Simulation summary

formula; system; functional; remark; peak electron-impact TICS [Å²]; electron impact energy at maximum σ_ion [eV]
gaseous AlMe(OiPr); name: isopropoxo(methyl)aluminium; binary-encounter-Bethe (BEB) theory on Hartree-Fock orbitals with an ωB97M-V threshold; not checked against measurements; 15.5; 72
gaseous AlMeCl2; name: dichloro(methyl)aluminium; binary-encounter-Bethe (BEB) theory on Hartree-Fock orbitals with an ωB97M-V threshold; not checked against measurements; 11.6; 69
gaseous LaCl2(OiPr); name: dichloro(isopropoxo)lanthanum; binary-encounter-Bethe (BEB) theory on Hartree-Fock orbitals with an ωB97M-V threshold; "not checked against measurements; Hartree-Fock's electronic state may differ from DFT's"; 20.5; 74
gaseous SiH2Ph; name: dihydrido(phenyl)silicon; binary-encounter-Bethe (BEB) theory on Hartree-Fock orbitals with an ωB97M-V threshold; not checked against measurements; 16.4; 70